Simulation summary

Crystal; Case; Functional; Remark; Average Cd nearest-neighbor distance [Å]; off-site displacement of the cadmium atom [Å]; Mean bond distance between the atom to be replaced and its first neighbours in the perfect host crystal [Å]
GaP (F-43m) with Cd on 1.56% of the Ga sites (3.9×10²⁰ cm⁻³); periodic array of neutral dopants, at the undoped r2SCAN lattice, site symmetry -43m; r²SCAN; not checked against measurements; 2.488; 0.00; 2.361